Calculated properties

Task: estimate the r2SCAN result for MnPtNi4 (space group Cmmm, no. 65) (under uniaxial strain of +0.75% in the [100] direction).
Answer: distance from Pt to its farthest first-shell neighbor 2.616 angstrom and strain averaged over the two transverse directions -0.270 %

Q: What does r2SCAN give for Nb4Mo3Pt (space group Pmmm, no. 47)?
A: The distance from Pt to its farthest first-shell neighbor is 3.260 angstrom.

Task: estimate the r2SCAN result for AuCd-type NbPt.
Answer: distance from Pt to its farthest first-shell neighbor 2.900 angstrom

Q: What does r2SCAN give for RhPt5 (space group Cmmm, no. 65)?
A: The distance from Pt to its farthest first-shell neighbor is 2.799 angstrom.

Task: estimate the r2SCAN result for Pt4AgTiCu4 (space group Pmmm, no. 47) (at 5 GPa).
Answer: distance from Pt to its farthest first-shell neighbor 2.838 angstrom and volumetric strain -2.441 %

Task: estimate the r2SCAN result for TaPt5 (space group C2/m, no. 12) ((001) in-plane biaxial strain of -3%).
Answer: distance from Pt to its farthest first-shell neighbor 2.964 angstrom and relative change in the (001) interplanar spacing 4.056 %